Q: What does DFT-PBEsol give for NiIrY₂ (P2₁/m, #11)?
A: The formation energy is -0.62 eV per atom.

Task: estimate the DFT-r2SCAN result for a (101) slab of RuMo₄Nb₅ (P4/mmm, #123) (12.5 Å slab).
Answer: density of states within about 0.2 eV of the Fermi level 0.771 states/eV per atom